DFT results

Within TASK, Si at the C site near the interface of nitrided SiO2 over 4H-SiC(11-20) (3.8 Å inside the 4H-SiC as measured from interface 2, site with 4 bonds to Si) (remark: one site in one model; the same calculation in HSE06 missed its lab check) is found to have an effective U for charge state +1 of 0.66 eV.